Computed values

compound	functional	C–H distance in the transition state, breaking bond [Å]	absolute value of the transition-state imaginary frequency, frozen slab [cm^-1]	total net Bader charge of the adsorbed species in the TS geometry [e]	E<sub>ZPE</sub>(TS) − E<sub>ZPE</sub>(IS) [eV]
decomposition of adsorbed cyclo[CH<sub>2</sub>CH<sub>2</sub>CH<sub>2</sub>CHCH] to adsorbed cyclo[CH<sub>2</sub>CH<sub>2</sub>CHCHCH] and adsorbed H on Si-terminated RhSi(011) (MnP structure type, cell axes b < a < c)	rev-vdW-DF2	1.45	650	-0.32	-0.18